First-principles data

HSE06 (partly with r²SCAN force constants) + T-matrix and Boltzmann transport gives substitutional F on the O site in zinc indium gallium oxide (ZnInGaO4) (R3m) (ordered model, (1 Ga + 3 Zn)-coordinated O site, charge +1, no free-carrier scattering, 1e20 defects/cm³, averaged over directions) (remark: the same calculation in r2SCAN missed its lab check on dopants that give free carriers; the real, disordered material conducts heat much less well) a κ_L (300 K, defect mass perturbation only) of 25.4 W m-1 K-1.
HSE06 (partly with r²SCAN force constants) + T-matrix and Boltzmann transport predicts that H in an interstitial position in wurtzite AlN (charge +1, no free-carrier scattering, 1e20 defects/cm³, averaged over directions) (remark: the same calculation in r2SCAN missed its lab check on dopants that give free carriers; the defect's scattering is probably a little low; rough, as an atom is too loosely held to be harmonic) has a lattice thermal conductivity at room temperature with a boundary scattering length of 20 nm of 27.8 W m-1 K-1, a lattice thermal conductivity at room temperature with a boundary scattering length of 100 nm of 56.8 W m-1 K-1 and a lattice thermal conductivity at room temperature with a boundary scattering length of 1000 nm of 89.1 W m-1 K-1.